Compound; System; Functional; Remark; Result
TiCl4 adsorbed on germanium (100)-(2×1) with one OH and one H on every dimer, the OH groups lined up on the same side of the row; coverage 0.78 × 10¹⁴ cm⁻², molecular state; r2SCAN+rVV10; -; "d_min(Ti_ads-O_surf) 2.08 Å; closest H···Cl hydrogen-bonding contact, surface O-H as donor 2.54 Å; largest change in d(Ti–Cl) from the free to the adsorbed molecule 0.096 Å"
bare Mo(110) versus amorphous Ta2O5 with 4.7 OH per nm²; "initial uptake of MoO2Cl2 after the inhibitor 3-hexyne (100 Pa; a full layer wherever it stays), precursor at 10 Pa"; transition-state theory on r2SCAN+rVV10 (no better than guessing on published processes); "this method missed its lab check on sticking probabilities; first steps on ideal surfaces, not a film's selectivity; one patch of a glass that a learned potential made; the slab has a lower form; this approach missed its lab check on selectivity; uptake on Mo(110) is rough; uptake on Ta2O5 may be too high"; "log10 of the ratio of the uptake rate on Mo(110) to that on Ta2O5 at 250 °C -3.2; log10 of the ratio of the uptake rate on Mo(110) to that on Ta2O5 at 400 °C -3.5; log10 of the ratio of the uptake rate on Mo(110) to that on Ta2O5 at 550 °C -3.7"
the gas-phase dissociation CHBrI → CHBr + I; -; B2GP-PLYP-D3(BJ)//ωB97X-D3(BJ); "not checked against measurements; a ground state's spin is unsure"; bond strength (BDE, 0 K) 2.47 eV
Si0.5Ge0.5(100)-2×1 with one H saturating the dangling bond of each dimer atom; etch step (*Ge)(*GeH)(*Si)SiH + HF(g) → (*Ge)(*GeH)SiHF + *SiH (HF breaking the Si-Si back bond), central Si, starting bonds to H/Si/Ge/Ge = 1.49/2.36/2.40/2.45 Å, dissociation of the 2.36 Å bond, 1.22 nm² per cell; r2SCAN+rVV10; "this method missed its lab check on barriers; one random arrangement of the alloy"; "ΔE‡ relative to the adsorbed reactants 1.61 eV; TS energy relative to isolated reactants 1.37 eV; Ea,rev 1.99 eV; ΔE‡_overall (maximum of Ej − Ei with state j after state i) 1.61 eV"